With PBEsol, we obtain for the (10-10) surface of Mg3IrGa3Ge2 (P-62m) (11.8 Å film) a surface energy of 0.86 J/m². Calculations on the (0001) surface of TaIr3 (R-3m) (11.1 Å film) with MS1 (remark: doubtful: it includes the strain energy of another functional's geometry) yield a surface energy of 2.97 J/m². With LDA, we obtain for the (010) surface of Cd5STe4 (Cm) (4.5 Å film) (remark: doubtful: it includes the strain energy of another functional's geometry) a surface energy of 0.38 J/m². Calculations on a (001) slab of tetragonal Ga2 Pt4 Sr1 (P4_2/mnm) (4.0 Å thick layer) with HSE06 (remark: doubtful: it includes the strain energy of another functional's geometry) yield a surface energy of 1.35 J/m². Calculations on a (10-10) slab of hexagonal Al1 Lu1 Pd1 (P-62m) (6.2 Å thick layer) with r²SCAN+rVV10 yield a surface energy of 1.86 J/m². With LDA, we obtain for the (100) surface of YScAs (P4/nmm) (6.1 Å film) (remark: doubtful: it includes the strain energy of another functional's geometry) a surface energy of 1.47 J/m². Calculations on a (10-11) slab of rhombohedral Ag1 Pd2 Sn4 (R-3m) (3.7 Å thick layer) with HSE06 (remark: doubtful: it includes the strain energy of another functional's geometry) yield a surface energy of 0.66 J/m². With PET-OMat-S (machine-learned potential), we obtain for a (110) slab of monoclinic Mg2 Mn1 S6 Sc2 (C2/m) (5.2 Å thick layer) a surface energy of 0.73 J/m². Calculations on a (10-10) slab of rhombohedral Co2 Ga4 Ir1 Ni1 (R-3m) (4.7 Å thick layer) with HSEsol (remark: doubtful: it includes the strain energy of another functional's geometry) yield a surface energy of 1.72 J/m². Calculations on a (010) slab of rhombohedral Ge1 Se1 Sn1 Te1 (R3m) (6.3 Å thick layer) with LDA (remark: doubtful: it includes the strain energy of another functional's geometry) yield a surface energy of 0.51 J/m². With MACE-MPA-0 (machine-learned potential), we obtain for a (100) slab of tetragonal Cu1 In1 Sn1 (P4/nmm) (9.0 Å thick layer) a surface energy of 0.47 J/m². With PET-OMAD-S+D3(BJ) (machine-learned potential), we obtain for the (11-20) surface of Cd2ZnS2Te (P3m1) (4.1 Å film) a surface energy of 0.42 J/m². With PBEsol, we obtain for the (11-20) surface of LiNbO3-type MgTiO3 (R3c) (5.1 Å film) a surface energy of 1.30 J/m². Calculations on a (001) slab of orthorhombic Co3 Ru2 (Immm) (12.6 Å thick layer) with r²SCAN+rVV10 (remark: doubtful: it includes the strain energy of another functional's geometry) yield a surface energy of 3.40 J/m². With EAM (force field), we obtain for a (11-20) slab of rhombohedral Mo6 Ta1 (R-3) (5.9 Å thick layer) a surface energy of 2.35 J/m². Calculations on a (100) slab of tetragonal Be2 Ge1 P4 Sn1 (I-4) (5.3 Å thick layer) with LDA (remark: doubtful: it includes the strain energy of another functional's geometry) yield a surface energy of 1.09 J/m². Calculations on a (110) slab of monoclinic F8 Ni1 Y2 (C2/m) (11.0 Å thick layer) with r2SCAN yield a surface energy of 1.13 J/m². Calculations on a (10-11) slab of α-Ti (P6_3/mmc) (19.8 Å thick layer) with HISS (remark: doubtful: it includes the strain energy of another functional's geometry) yield a surface energy of 2.29 J/m². In experiments on Ti (P63/mmc), the mean surface energy is 1.7 J/m². Calculations on a (001) slab of orthorhombic Ge2 Hf2 Nb1 Ta1 (Immm) (22.0 Å thick layer) with r²SCAN+SOC (remark: doubtful: it includes the strain energy of another functional's geometry) yield a surface energy of 1.90 J/m². Calculations on a (10-10) slab of trigonal Co1 Rh1 (P-3m1) (6.8 Å thick layer) with r2SCAN (remark: doubtful: this method may have relaxed the cell to another structure than the given one) yield a surface energy of 2.42 J/m². With HSE06, we obtain for the (100) surface of FrAuSe (Cmcm) (7.3 Å film) a surface energy of 0.12 J/m². With N12, we obtain for the (101) surface of Cu4Al (I4/m) (9.2 Å film) (remark: doubtful: it includes the strain energy of another functional's geometry) a surface energy of 1.76 J/m². Calculations on a (001) slab of arsenopyrite-type IrN2 (4.6 Å thick layer) with r2SCAN (remark: doubtful) yield a surface energy of 0.62 J/m². With r²SCAN+D3(BJ), we obtain for the (001) surface of LiScSi2O6 (C2/c) (5.0 Å film) a surface energy of 1.70 J/m². Calculations on a (100) slab of monoclinic Ge1 La4 Sb1 (P2_1/m) (12.2 Å thick layer) with PBEsol yield a surface energy of 1.06 J/m². With LDA, we obtain for the (11-20) surface of PbS (P63/mmc) (10.2 Å film) (remark: doubtful: it includes the strain energy of another functional's geometry) a surface energy of 0.56 J/m². Calculations on the (010) surface of WCrO4 (Cmmm) (10.0 Å film) with SevenNet-l3i5 (machine-learned potential) (remark: not the ground state) yield a surface energy of 0.72 J/m². Calculations on the (110) surface of ScAgZn2 (Fm-3m) (18.0 Å film) with r2SCAN yield a surface energy of 1.27 J/m². Calculations on a (110) slab of monoclinic La3 N1 Se1 Te1 (P2_1/m) (11.4 Å thick layer) with HSE06 (remark: doubtful: it includes the strain energy of another functional's geometry) yield a surface energy of 0.66 J/m². With SevenNet-l3i5 (machine-learned potential), we obtain for a (010) slab of monoclinic S3 Zr2 (C2/m) (10.7 Å thick layer) a surface energy of 0.49 J/m². Calculations on the (100) surface of CsVS3 (P-1) (10.3 Å film) with PET-OMat-S (machine-learned potential) yield a surface energy of 0.12 J/m². Calculations on a (110) slab of tetragonal Co1 Ge2 Ir1 (P4/mmm) (6.2 Å thick layer) with LDA (remark: doubtful: it includes the strain energy of another functional's geometry) yield a surface energy of 1.24 J/m².